Calculated properties

Task: estimate the r²SCAN ΔSCF on r²SCAN+rVV10 geometries result for an F atom (in C4F6; bonded to C; F-C 1.31 Å; one of 3 alike) of reacted hexafluorobutadiene (inserted into a surface Ge-Si bond) on Si0.5Ge0.5(100) with all dimers as OH–Si–Ge–H, alternating in orientation along the row (adsorption density 0.82 nm⁻²) (remark: not checked against measurements; one random arrangement of the alloy; other products may be lower).
Answer: initial-state contribution to the F 1s core-level shift relative to F bonded to C in gaseous C4F6, a mean over 6 such atoms -0.13 eV

Q: What does r²SCAN ΔSCF on r²SCAN+rVV10 geometries give for an F atom (in F5W; bonded to W; one of 3 alike) of reacted WF6 (split into F5W (on Al and O) and F (on Al)) on bare non-crystalline Al2O3 (adsorption density 0.90 nm⁻²) (remark: not checked against measurements; one small patch, and a learned potential made the glass; other products may be lower)?
A: The initial-state term of ΔE_B(F 1s) relative to F attached to W in WF6 gas is -0.24 eV.